Relaxed structures from a DFT study of Mg on In's site at the P core of the 30° Shockley partial in InP (F-43m)

They can include metastable forms and reference structures, such as a clean host or a free molecule. Learned potentials proposed many of the starting structures, and made any amorphous part.

The defect in the dipole's cell (In287MgP288, charge -1), relaxed in r2SCAN:
576
Lattice="22.3452 -20.4671 0.9988 21.172 20.4671 -0.9253 0 0 16.707" pbc="T T T"
P 13.006 9.789 -0.405
In 27.549 7.22 -0.255
P 27.514 9.775 -0.256
In 15.433 10.631 -0.274
In 29.907 10.648 -0.339
P 17.895 6.389 -0.228
P 25.143 6.373 -0.195
In 20.313 7.228 -0.192
P 20.285 9.782 -0.206
In 22.699 10.629 -0.201
P 15.468 13.193 -0.248
P 22.7 13.183 -0.161
In 17.892 14.043 -0.17
In 25.107 14.039 -0.195
In 25.217 3.818 -0.135
P 17.967 16.6 -0.075
P 25.132 16.586 -0.112
In 20.393 17.47 -0.053
In 15.86 0.445 0.028
In 22.937 0.413 0.023
P 13.532 -0.477 0.124
In 27.996 -2.98 0.234
In 13.538 -3.029 0.287
P 30.529 -7.228 0.392
P 32.976 -3.74 0.368
In 11.172 -6.561 0.482
In 32.949 -6.321 0.484
P 11.222 -4.051 0.49
P 8.735 -7.281 0.624
In 6.344 -2.981 0.73
In 35.417 -2.927 0.85
P 6.437 -0.459 0.918
In 4.115 0.435 0.991
P 42.964 -0.439 1.105
In 40.573 0.424 1.171
P 35.619 -0.394 1.282
P 4.431 2.986 1.257
In 6.899 3.799 1.374
P 6.928 6.374 1.433
In 35.927 3.886 1.52
P 9.946 -0.598 1.58
P 35.969 6.437 1.559
In 9.359 7.203 1.622
P 11.89 2.917 1.729
P 33.521 3.127 1.689
In 31.146 7.288 1.703
P 31.13 9.833 1.732
In 11.794 10.674 1.665
In 14.289 3.823 1.845
P 14.245 6.384 1.764
P 28.762 6.386 1.827
P 16.655 9.787 1.825
In 26.314 10.633 1.84
In 28.826 3.826 1.887
P 21.525 6.377 1.904
In 16.667 7.228 1.851
In 23.937 7.225 1.893
P 23.906 9.78 1.884
In 19.075 10.634 1.881
P 19.094 13.192 1.921
P 26.311 13.186 1.877
In 21.51 14.048 1.937
P 31.262 -0.453 1.977
P 19.182 2.977 1.954
P 26.426 2.969 1.957
In 21.594 3.822 1.968
P 21.572 16.604 2.031
In 23.986 17.477 2.003
P 24.173 -0.442 2.108
In 12.216 0.385 2.117
In 19.342 0.427 2.133
In 26.574 0.415 2.07
P 16.943 -0.425 2.182
P 19.533 -17.482 2.3
In 21.943 -16.622 2.255
P 22.009 -14.062 2.338
In 24.429 -13.217 2.348
In 21.994 -6.394 2.339
P 21.927 -3.838 2.262
In 17.094 -2.978 2.296
In 24.34 -2.993 2.27
In 33.508 0.66 2.332
In 17.201 -13.193 2.399
P 24.447 -10.655 2.374
P 17.202 -10.638 2.426
In 19.61 -9.794 2.377
In 26.869 -9.81 2.42
P 19.582 -7.238 2.357
P 26.856 -7.249 2.386
In 14.747 -6.399 2.445
P 14.702 -3.843 2.404
P 29.232 -3.838 2.356
In 9.951 -3.043 2.449
In 31.652 -2.951 2.393
In 29.278 -6.396 2.46
P 31.728 -10.684 2.562
In 12.373 -9.815 2.567
P 12.354 -7.267 2.607
P 34.164 -7.216 2.6
In 7.535 -6.407 2.719
In 36.599 -6.397 2.828
P 7.555 -3.866 2.779
Mg 7.846 0.423 2.823
P 36.66 -3.838 2.92
In 39.108 -3.007 3.019
P 2.986 -0.434 3.103
P 39.37 -0.458 3.24
In 0.603 0.433 3.162
In 36.98 0.374 3.352
P 8.151 2.889 3.436
P 37.099 2.959 3.572
In 10.553 3.736 3.739
P 10.595 6.324 3.73
In 34.774 7.269 3.665
In 32.38 3.986 3.806
P 32.344 6.514 3.795
In 13.003 7.221 3.834
P 13.01 9.795 3.773
In 29.925 10.664 3.831
In 27.556 7.238 3.917
P 27.525 9.793 3.919
In 15.433 10.641 3.902
P 15.458 13.204 3.93
P 15.523 2.973 3.97
P 30.035 2.967 3.963
In 17.948 3.817 4.027
In 25.217 3.823 4.037
P 17.888 6.375 3.952
P 25.152 6.379 3.979
In 20.306 7.223 3.987
P 20.288 9.781 3.97
In 22.702 10.636 3.975
P 22.718 13.194 4.014
In 17.884 14.045 4.011
In 25.128 14.059 3.978
In 30.122 0.388 4.105
P 22.814 2.97 4.063
P 17.947 16.602 4.114
P 25.197 16.615 4.063
In 20.37 17.467 4.127
P 27.731 -0.452 4.196
P 20.58 -0.438 4.206
In 15.645 0.427 4.23
In 22.973 0.418 4.188
P 23.138 -17.475 4.34
In 25.569 -16.629 4.345
In 20.717 -2.99 4.345
In 18.32 -16.63 4.397
P 25.636 -14.064 4.438
In 20.8 -13.211 4.432
P 23.208 -7.245 4.436
In 18.375 -6.394 4.448
P 18.315 -3.84 4.377
P 25.563 -3.847 4.377
In 27.983 -2.994 4.419
P 13.211 -0.431 4.356
P 18.39 -14.066 4.474
In 28.062 -13.215 4.507
P 20.814 -10.65 4.463
P 28.093 -10.648 4.52
In 16.001 -9.798 4.525
In 23.229 -9.804 4.458
P 15.973 -7.247 4.516
In 25.628 -6.404 4.463
P 32.99 -3.728 4.542
In 13.461 -2.98 4.47
P 13.601 -10.655 4.621
In 30.52 -9.797 4.63
P 30.533 -7.222 4.568
In 11.107 -6.342 4.663
In 32.953 -6.312 4.659
P 11.042 -3.753 4.667
P 8.731 -7.253 4.794
In 6.431 -2.946 4.915
In 35.458 -2.969 5.021
P 6.734 -0.41 4.986
In 4.318 0.417 5.149
In 33.594 0.653 5.131
P 42.886 -0.441 5.291
In 40.498 0.428 5.372
P 4.457 2.983 5.423
P 35.84 -0.47 5.485
In 6.907 3.824 5.457
P 6.932 6.39 5.6
In 35.953 3.894 5.678
P 35.978 6.443 5.74
In 9.364 7.208 5.785
In 11.795 10.677 5.84
P 11.833 2.895 5.919
P 33.565 3.104 5.863
P 14.23 6.362 5.945
In 31.139 7.299 5.901
P 31.127 9.842 5.911
In 14.261 3.794 6.032
In 28.814 3.831 6.03
P 28.757 6.391 6
In 16.655 7.217 6.027
P 16.65 9.779 5.997
In 26.311 10.624 6.016
P 19.189 2.975 6.126
P 26.417 2.97 6.13
In 21.6 3.821 6.143
P 21.527 6.376 6.079
In 23.938 7.222 6.067
P 23.903 9.777 6.06
In 19.072 10.628 6.056
P 19.096 13.186 6.093
P 26.3 13.176 6.059
In 21.512 14.047 6.107
P 31.469 -0.381 6.18
P 21.576 16.604 6.195
In 23.988 17.484 6.155
P 16.963 -0.435 6.275
P 24.146 -0.446 6.3
In 19.357 0.425 6.266
In 26.536 0.415 6.27
In 21.929 -16.619 6.431
P 21.924 -3.84 6.447
P 19.515 -17.48 6.477
P 22.004 -14.058 6.515
In 24.422 -13.206 6.521
P 24.448 -10.645 6.55
P 19.581 -7.237 6.541
In 21.993 -6.396 6.521
P 14.705 -3.856 6.527
P 29.259 -3.815 6.529
In 17.095 -2.987 6.45
In 24.336 -2.996 6.451
In 17.209 -13.19 6.575
P 17.204 -10.636 6.61
In 19.612 -9.793 6.557
In 26.871 -9.799 6.599
P 26.866 -7.237 6.563
In 14.753 -6.41 6.601
In 29.291 -6.379 6.636
In 31.682 -2.906 6.569
In 12.086 0.408 6.553
P 31.73 -10.681 6.738
In 12.373 -9.82 6.699
P 12.355 -7.272 6.689
P 34.162 -7.215 6.777
In 7.527 -6.442 6.903
In 9.921 -3.091 6.905
In 36.596 -6.4 7.018
P 7.524 -3.901 6.994
P 36.648 -3.842 7.128
In 39.088 -2.992 7.208
P 2.997 -0.423 7.195
In 7.642 0.43 7.218
In 0.609 0.437 7.284
P 39.313 -0.44 7.462
In 36.922 0.452 7.607
P 8.082 2.955 7.594
P 9.915 -0.62 7.739
P 37.1 3.007 7.763
In 34.762 7.281 7.839
In 10.547 3.734 7.94
P 10.573 6.32 7.908
P 13.005 9.79 7.948
In 32.365 3.904 7.953
P 32.353 6.458 7.96
In 12.991 7.214 8.01
In 29.909 10.645 8.012
P 15.552 2.977 8.141
P 29.999 3 8.128
P 17.895 6.388 8.126
In 27.549 7.219 8.098
P 20.285 9.783 8.148
P 27.514 9.774 8.097
In 15.433 10.631 8.079
P 15.467 13.193 8.106
In 30.175 0.452 8.209
P 22.811 2.967 8.244
In 17.964 3.835 8.197
In 25.217 3.818 8.217
P 25.143 6.373 8.158
In 20.313 7.227 8.162
In 22.699 10.63 8.152
P 22.701 13.186 8.192
In 17.892 14.043 8.183
In 25.108 14.04 8.155
P 25.131 16.593 8.24
P 27.781 -0.435 8.342
P 17.966 16.601 8.278
In 20.391 17.471 8.3
P 20.533 -0.433 8.39
In 15.851 0.442 8.381
In 22.937 0.413 8.375
P 23.141 -17.473 8.506
In 25.57 -16.618 8.498
In 20.699 -2.986 8.522
P 13.514 -0.479 8.48
In 18.332 -16.62 8.584
P 25.633 -14.057 8.606
In 20.803 -13.207 8.611
P 20.82 -10.648 8.641
In 23.234 -9.801 8.637
P 23.216 -7.242 8.612
In 18.361 -6.39 8.626
In 25.634 -6.396 8.639
P 18.293 -3.833 8.555
P 25.576 -3.839 8.552
In 13.543 -3.034 8.64
In 27.996 -2.98 8.588
P 18.394 -14.059 8.654
In 28.062 -13.219 8.677
P 28.091 -10.652 8.698
In 15.985 -9.795 8.703
P 15.954 -7.238 8.695
P 30.529 -7.226 8.746
P 32.976 -3.739 8.722
P 13.574 -10.629 8.796
In 30.518 -9.801 8.806
In 11.175 -6.565 8.832
In 32.949 -6.32 8.837
P 11.223 -4.05 8.836
P 8.736 -7.283 8.972
In 6.35 -3.003 9.091
In 35.417 -2.926 9.203
P 6.393 -0.443 9.246
In 4.059 0.464 9.353
P 42.959 -0.438 9.46
In 40.567 0.425 9.525
P 35.62 -0.394 9.635
P 4.407 3.002 9.607
In 6.863 3.827 9.667
P 6.921 6.388 9.784
In 35.926 3.885 9.872
P 35.969 6.437 9.911
P 9.971 -0.637 9.982
P 33.52 3.126 10.042
In 9.359 7.202 9.972
In 11.794 10.673 10.018
P 11.889 2.921 10.072
P 14.243 6.383 10.117
In 31.146 7.286 10.056
P 31.131 9.831 10.083
In 14.297 3.824 10.197
In 28.825 3.825 10.24
P 28.762 6.385 10.18
In 16.666 7.228 10.205
In 23.936 7.224 10.247
P 16.654 9.786 10.178
P 23.904 9.779 10.237
In 19.074 10.633 10.235
In 26.313 10.628 10.193
P 26.306 13.183 10.23
P 31.262 -0.453 10.329
P 19.182 2.976 10.306
P 26.426 2.968 10.31
In 21.595 3.821 10.321
P 21.525 6.376 10.257
P 19.093 13.191 10.275
In 21.509 14.046 10.291
In 26.574 0.414 10.423
P 21.568 16.603 10.385
In 23.981 17.471 10.357
P 16.944 -0.427 10.531
P 24.174 -0.443 10.461
In 12.24 0.408 10.488
In 19.343 0.426 10.483
In 21.94 -16.62 10.607
P 21.927 -3.839 10.615
In 17.099 -2.981 10.648
In 24.34 -2.994 10.623
P 19.531 -17.482 10.655
P 22.007 -14.061 10.693
In 24.425 -13.214 10.7
P 24.445 -10.652 10.729
In 19.61 -9.795 10.73
P 19.583 -7.238 10.71
P 26.856 -7.247 10.741
In 21.995 -6.394 10.693
P 29.232 -3.838 10.71
In 31.652 -2.95 10.747
In 33.508 0.659 10.686
In 17.201 -13.194 10.752
P 17.202 -10.639 10.779
In 26.866 -9.807 10.777
In 14.751 -6.405 10.797
In 29.278 -6.396 10.815
P 14.708 -3.849 10.754
In 9.961 -3.103 10.822
P 31.727 -10.686 10.917
In 12.375 -9.821 10.917
P 12.357 -7.272 10.955
P 34.163 -7.218 10.954
In 7.535 -6.434 11.07
P 7.559 -3.886 11.13
In 36.598 -6.398 11.182
In 7.822 0.428 11.169
P 36.658 -3.839 11.274
In 39.106 -3.008 11.373
P 2.972 -0.438 11.462
In 0.586 0.434 11.521
P 39.367 -0.458 11.594
In 36.978 0.375 11.707
P 8.135 2.929 11.746
P 37.098 2.96 11.926
In 34.774 7.268 12.018
In 10.593 3.72 12.106
P 10.584 6.308 12.084
P 32.344 6.513 12.149
P 13.005 9.787 12.126
In 32.379 3.984 12.16
In 12.998 7.211 12.189
In 29.926 10.657 12.184
P 15.526 2.971 12.323
P 30.034 2.968 12.317
P 17.887 6.375 12.305
P 25.151 6.378 12.332
In 20.306 7.223 12.34
In 27.556 7.236 12.27
P 20.287 9.781 12.324
P 27.525 9.791 12.272
In 15.43 10.637 12.256
In 22.702 10.635 12.329
P 15.455 13.201 12.283
In 25.128 14.054 12.334
P 22.814 2.97 12.417
In 17.951 3.817 12.38
In 25.217 3.822 12.39
P 22.717 13.193 12.368
In 17.881 14.042 12.365
P 25.193 16.613 12.416
P 27.731 -0.451 12.55
In 22.974 0.418 12.54
In 30.122 0.388 12.458
P 17.944 16.6 12.467
In 20.367 17.465 12.482
P 20.581 -0.438 12.557
In 15.659 0.425 12.584
P 23.133 -17.474 12.695
In 25.558 -16.618 12.704
P 18.317 -3.841 12.73
P 25.562 -3.847 12.732
In 20.718 -2.99 12.698
P 13.226 -0.439 12.709
In 18.319 -16.629 12.752
P 18.389 -14.065 12.828
P 25.63 -14.058 12.794
In 20.798 -13.21 12.787
P 20.812 -10.649 12.818
In 23.228 -9.803 12.814
P 23.207 -7.244 12.79
In 18.376 -6.395 12.801
In 25.627 -6.403 12.818
In 13.475 -2.989 12.822
In 27.982 -2.994 12.773
In 28.057 -13.215 12.866
P 28.092 -10.649 12.876
In 16.001 -9.799 12.879
P 15.974 -7.248 12.87
P 30.533 -7.223 12.922
P 32.989 -3.729 12.896
P 13.601 -10.657 12.974
In 30.519 -9.799 12.986
In 11.115 -6.364 13.018
In 32.953 -6.313 13.013
P 11.062 -3.778 13.028
P 8.734 -7.261 13.148
In 6.439 -2.996 13.265
In 35.457 -2.97 13.375
P 6.739 -0.44 13.357
In 4.297 0.42 13.499
In 33.595 0.651 13.485
P 42.879 -0.442 13.649
In 40.493 0.428 13.728
P 35.84 -0.472 13.841
P 4.45 2.978 13.775
In 6.894 3.804 13.845
P 6.935 6.372 13.948
In 35.953 3.894 14.033
P 35.977 6.443 14.095
In 9.366 7.199 14.146
P 33.565 3.103 14.217
In 11.793 10.673 14.194
P 11.843 2.884 14.282
P 14.229 6.36 14.3
In 31.139 7.298 14.255
P 31.127 9.84 14.267
In 14.269 3.793 14.387
In 28.813 3.831 14.384
P 21.527 6.376 14.432
P 28.756 6.39 14.354
In 16.655 7.216 14.38
In 23.938 7.221 14.42
P 16.649 9.778 14.351
P 23.903 9.776 14.413
In 19.071 10.627 14.41
In 26.311 10.622 14.37
P 19.096 13.185 14.446
P 26.3 13.173 14.413
P 31.469 -0.381 14.533
P 19.19 2.976 14.48
P 26.417 2.97 14.484
In 21.601 3.821 14.497
In 21.511 14.046 14.462
P 21.576 16.602 14.548
In 23.989 17.48 14.516
P 16.971 -0.436 14.629
In 19.363 0.425 14.618
In 26.536 0.415 14.624
P 24.146 -0.446 14.654
P 19.515 -17.48 14.832
In 21.928 -16.618 14.79
P 21.923 -3.839 14.802
In 17.098 -2.988 14.805
In 24.336 -2.996 14.805
P 22.002 -14.058 14.87
In 17.208 -13.189 14.93
In 24.42 -13.206 14.881
P 24.447 -10.645 14.905
In 19.611 -9.793 14.912
P 19.58 -7.237 14.896
P 26.866 -7.239 14.917
In 21.992 -6.395 14.875
P 14.708 -3.858 14.884
P 29.259 -3.815 14.883
In 31.681 -2.906 14.923
In 12.099 0.39 14.901
P 17.202 -10.635 14.965
In 26.871 -9.802 14.956
P 12.358 -7.278 15.05
In 14.755 -6.411 14.956
In 29.29 -6.379 14.99
P 31.729 -10.689 15.091
In 12.374 -9.824 15.055
P 34.161 -7.218 15.13
In 7.53 -6.449 15.259
In 9.932 -3.106 15.255
In 36.595 -6.402 15.372
P 7.532 -3.91 15.351
P 36.647 -3.844 15.482
P 3.001 -0.428 15.548
In 39.088 -2.993 15.563
In 0.613 0.436 15.636
In 7.669 0.422 15.615
P 39.312 -0.442 15.819
In 36.922 0.452 15.961
P 8.092 2.951 15.96
P 9.945 -0.638 16.051
P 37.1 3.008 16.116
In 34.761 7.282 16.195
In 10.559 3.728 16.307
In 32.365 3.904 16.307
P 10.575 6.315 16.265
P 32.352 6.457 16.315
In 12.992 7.214 16.367
P 15.555 2.979 16.498
P 29.999 3 16.482
In 30.175 0.452 16.563
P 22.811 2.967 16.598
In 17.965 3.837 16.551
P 20.533 -0.432 16.746
P 27.781 -0.435 16.696
P 23.146 -17.475 16.861
In 18.332 -16.619 16.938
In 25.579 -16.628 16.874
P 18.292 -3.832 16.911
P 25.576 -3.839 16.906
In 20.698 -2.985 16.876
P 18.394 -14.058 17.008
P 25.637 -14.065 16.96
In 20.803 -13.207 16.967
In 28.069 -13.234 17.038
P 28.093 -10.663 17.049
P 20.819 -10.647 16.995
In 23.234 -9.801 16.993
P 23.215 -7.242 16.966
In 18.36 -6.389 16.981
In 25.634 -6.396 16.992
In 15.984 -9.793 17.058
P 15.953 -7.237 17.052
P 13.574 -10.629 17.153
In 30.518 -9.804 17.16
